DFT results

[r²SCAN+rVV10] Ca2Bi2(PO4)3Cl in P1: shear modulus = 33 GPa, Young's modulus = 86 GPa
[r²SCAN] orthorhombic Th3IrH4O4 in Amm2: shear modulus = 56 GPa, Young's modulus = 150 GPa
[r²SCAN] tetragonal zinc titanium oxide Zn2TiO4 in P4_322: shear modulus = 66 GPa, Young's modulus = 175 GPa
[r²SCAN] L12 Fe3Ga in Pm-3m: shear modulus = 62 GPa, Young's modulus = 166 GPa
[r²SCAN] MgV2S3 in R-3c: shear modulus = 61 GPa, Young's modulus = 149 GPa
[r²SCAN] hexagonal titanium chromium germanide TiCrGe in P-62m: shear modulus = 88 GPa, Young's modulus = 212 GPa
[r²SCAN+U] triclinic manganese titanium tungsten oxide Mn2TiWO6 in P1: shear modulus = 56 GPa, Young's modulus = 150 GPa
[r²SCAN] triclinic vanadium oxide V7O13 in P-1: shear modulus = 96 GPa, Young's modulus = 249 GPa
[r²SCAN] orthorhombic Si3N4 in Pmn2_1: shear modulus = 127 GPa, Young's modulus = 312 GPa [measured: Si3N4 (phase not stated): Young's modulus = 310 GPa (bulk); Si3N4 (β, P63/m): shear modulus = 125 GPa (ceramic, isotropic polycrystal)]
[r²SCAN] BaMn3FeF11 in P63: shear modulus = 19 GPa, Young's modulus = 53 GPa
[r²SCAN] MnFeIr in Cmcm: shear modulus = 99 GPa, Young's modulus = 251 GPa
[r²SCAN+U] K4Fe3BO8 in Cc: shear modulus = 32 GPa, Young's modulus = 81 GPa
[r²SCAN] orthorhombic zirconium rhenium boride Zr2ReB3 in Cmcm: shear modulus = 179.4 GPa, Young's modulus = 433 GPa
[r²SCAN] orthorhombic iron cobalt phosphide Fe5CoP3 in Amm2: shear modulus = 121 GPa, Young's modulus = 308 GPa
[r²SCAN] monoclinic Ba4Zn3Fe2Si3O16 in P2_1: shear modulus = 33 GPa, Young's modulus = 85 GPa
[r²SCAN] BaCa2(AsO4)2 in R-3: shear modulus = 38 GPa, Young's modulus = 99 GPa
[r²SCAN+U] tetragonal manganese oxide MnO in P4_2/mnm: shear modulus = 20 GPa, Young's modulus = 57 GPa [measured: MnO (cubic, Fm-3m): Young's modulus = 173 GPa (293 K, polycrystal average from single-crystal data); MnO (manganosite, Fm-3m): shear modulus = 68.3 GPa (298 K)]
[r²SCAN] orthorhombic nickel chromium oxide NiCrO4 in Cmcm: shear modulus = 57 GPa, Young's modulus = 140 GPa
[r²SCAN+U] zircon-type HoCrO4: shear modulus = 54 GPa, Young's modulus = 143 GPa
[r²SCAN] FeNiP in P-62m: shear modulus = 78 GPa, Young's modulus = 203 GPa
[r²SCAN+rVV10] cubic HfCoPdSn intermetallic in F-43m: shear modulus = 55 GPa, Young's modulus = 147 GPa
[r²SCAN] hexagonal tungsten nitride WN2 in P-6m2: shear modulus = 241 GPa, Young's modulus = 597 GPa
[r²SCAN] BaHgO2 in I4/mcm: shear modulus = 19 GPa, Young's modulus = 52 GPa
[r²SCAN] orthorhombic sodium iron germanide NaFeGe in Pmmn: shear modulus = 21 GPa, Young's modulus = 52 GPa
[r²SCAN] monoclinic scandium rhodium boride ScRhB in P2/m: shear modulus = 103 GPa, Young's modulus = 260 GPa
[r²SCAN] Cr3Ir4MoO20 in P1: shear modulus = 94 GPa, Young's modulus = 237 GPa
[r²SCAN] cubic GeBr2 in Fd-3m: shear modulus = 9 GPa, Young's modulus = 23 GPa
[r²SCAN+U] cubic iron fluoride FeF3 in Fd-3m: shear modulus = 38 GPa, Young's modulus = 95 GPa
[r²SCAN+U] hexagonal calcium iron vanadium oxide CaFe4V2O12 in P6_3/mmc: shear modulus = 50 GPa, Young's modulus = 134 GPa
[r²SCAN] monoclinic Hf2Mn2CoGa intermetallic in C2/m: shear modulus = 88 GPa, Young's modulus = 216 GPa
[r²SCAN+U] monoclinic copper cobalt oxide Cu5Co13O24 in Cm: shear modulus = 88 GPa, Young's modulus = 231 GPa
[r²SCAN] YReN3 in Pnma: shear modulus = 134 GPa, Young's modulus = 346 GPa